{"formula": "Pt3Te8", "sg": "R-3", "xc": "rVV10", "density of states within about 0.4 eV of the Fermi level [states/eV per atom]": 0.485}